Calculated properties

* C6H6AgNO3S (space group P21/c): hybrid DFT (HSE06) calculated E_gap 4.22 eV
* RbNp2Cl8 (space group P-1): hybrid DFT (HSE06) calculated E_gap 0.47 eV
* C22H34Cu2I2O4S4 (space group C2/m): hybrid DFT (HSE06) calculated E_gap 3.59 eV
* strontium gallium nitride Sr6GaN5 (space group P6_3/mcm, #193): hybrid DFT (HSE06) calculated E_gap 1.16 eV